compound; theory; remark; result
*CHCCCH → *CHCCC + *H over Ru(101̄5); harmonic transition-state theory on r2SCAN+rVV10//rev-vdW-DF2; the same calculation in rev-vdW-DF2 missed its lab check on barriers; "log10(k1/s⁻¹), forward step, T = 200 °C 6.5; log10(k1/s⁻¹), forward step, T = 300 °C 7.7; log10(k1/s⁻¹), forward step, T = 400 °C 8.6; log10 of the reverse rate constant in s⁻¹ at 300 °C, per site at unit coverages 5.2; log10 of the reaction probability per gas-surface collision at 300 °C 0.0"
the reaction cyclo[C(CHCH2)CHCH(O)CHCHCH]* → cyclo[C(CCH2)CHCH(O)CHCHCH]* + H* on Mo(111); harmonic transition-state theory on rev-vdW-DF2; this method missed its lab check on barriers; "log10(k1/s⁻¹), forward step, T = 200 °C 6.2; log10(k1/s⁻¹), forward step, T = 300 °C 7.4; log10(k1/s⁻¹), forward step, T = 400 °C 8.3; log10 of the reverse rate constant in s⁻¹ at 300 °C, per site at unit coverages 7.3"